a photodiode's simulation (drift-diffusion, with HSE06's gap and AMSET on r²SCAN's bands) predicts that HfMo2O8 (P213) (wavelength: 213, thickness: 1000, diameter: 30, bias: 2, gap: HSE06, bands: semilocal) has a photodiode cut-off frequency of 0.45 GHz, a quantum efficiency η at λ = 213 nm of 100 %, a bandwidth-efficiency product of 0.45 GHz and a J_sat of 69.7 A/cm².

a photodiode's simulation (drift-diffusion, with HSE06's gap and AMSET on r²SCAN's bands) gives BaThO3 (#62) (wavelength: 193, thickness: 2000, diameter: 80, bias: 5, gap: HSE06, bands: semilocal) a photodiode cut-off frequency of 3.17 GHz, a quantum efficiency η at λ = 193 nm of 100 %, a bandwidth-efficiency product of 3.17 GHz and a J_sat of 557.8 A/cm².

a photodiode's simulation (drift-diffusion, with HSE06's gap and AMSET on r²SCAN's bands) gives Bi6MoO12 (#148) a photodiode cut-off frequency of 1.11 GHz, a bandwidth-efficiency product of 1.11 GHz, a J_sat of 361.7 A/cm² and a quantum efficiency η at λ = 355 nm of 100 %.

a photodiode's simulation (drift-diffusion, with HSE06's gap and AMSET on r²SCAN's bands) predicts that HgGaAsBr2 (#70) (wavelength: 355, thickness: 2000, diameter: 80, bias: 5, gap: HSE06, bands: semilocal) has a photodiode cut-off frequency of 4.56 GHz, a quantum efficiency η at λ = 355 nm of 100 %, a bandwidth-efficiency product of 4.56 GHz and a J_sat of 294.4 A/cm².

a photodiode's simulation (drift-diffusion, with G0W0's gap and AMSET on r²SCAN's bands) gives ordered ZnGa1.25Al0.75O4 (#166) (wavelength: 213, thickness: 1000, diameter: 30, bias: 2, gap: G0W0, bands: semilocal) a photodiode cut-off frequency of 17.76 GHz, a quantum efficiency η at λ = 213 nm of 93 %, a bandwidth-efficiency product of 16.58 GHz and a J_sat of 4857.5 A/cm².

a photodiode's simulation (drift-diffusion, with HSE06's gap and carriers and r²SCAN's spectrum) gives CsZnInAs2 (#131) a photodiode cut-off frequency of 1.75 GHz, a bandwidth-efficiency product of 0.64 GHz, a J_sat of 675.6 A/cm² and a quantum efficiency η at λ = 850 nm of 36 %.

a photodiode's simulation (drift-diffusion, with HSE06's gap and AMSET on r²SCAN's bands) gives Sr2Ca2Bi3PaO12 (#1) (wavelength: 580, thickness: 600, diameter: 10, bias: 0.5, gap: HSE06, bands: semilocal) a photodiode cut-off frequency of 8.60 GHz, a quantum efficiency η at λ = 580 nm of 100 %, a bandwidth-efficiency product of 8.59 GHz and a J_sat of 2579.5 A/cm².

a photodiode's simulation (drift-diffusion, with HSE06's gap and AMSET on r²SCAN's bands) gives orthorhombic Sb2S3 a photodiode cut-off frequency of 1.38 GHz, a bandwidth-efficiency product of 1.38 GHz, a J_sat of 468.6 A/cm² and a quantum efficiency η at λ = 355 nm of 100 %.

a photodiode's simulation (drift-diffusion, with HSE06's gap and AMSET on r²SCAN+U's bands) predicts that CoAuO2 (R-3m) (wavelength: 530, thickness: 600, diameter: 10, bias: 0.5, gap: HSE06, bands: semilocal) has a photodiode cut-off frequency of 38.38 GHz, a quantum efficiency η at λ = 530 nm of 100 %, a bandwidth-efficiency product of 38.38 GHz and a J_sat of 3267.5 A/cm².

a photodiode's simulation (drift-diffusion, with HSE06's gap and AMSET on r²SCAN's bands) predicts that MgGa2SnAs4 (#82) (wavelength: 670, thickness: 2500, diameter: 30, bias: 5, gap: HSE06, bands: semilocal) has a photodiode cut-off frequency of 33.41 GHz, a quantum efficiency η at λ = 670 nm of 100 %, a bandwidth-efficiency product of 33.41 GHz and a J_sat of 3106.9 A/cm².

a photodiode's simulation (drift-diffusion, with HSE06's gap and AMSET on r²SCAN's bands) gives La3Ga5O12 (#230) (wavelength: 213, thickness: 1200, diameter: 40, bias: 3, gap: HSE06, bands: semilocal) a photodiode cut-off frequency of 13.33 GHz, a quantum efficiency η at λ = 213 nm of 100 %, a bandwidth-efficiency product of 13.33 GHz and a J_sat of 2401.8 A/cm².

a photodiode's simulation (drift-diffusion, with HSE06's gap and AMSET on r²SCAN's bands) gives orthorhombic NdGaO3 (wavelength: 193, thickness: 2000, diameter: 80, bias: 5, gap: HSE06, bands: semilocal) a photodiode cut-off frequency of 4.88 GHz, a quantum efficiency η at λ = 193 nm of 100 %, a bandwidth-efficiency product of 4.88 GHz and a J_sat of 886.0 A/cm².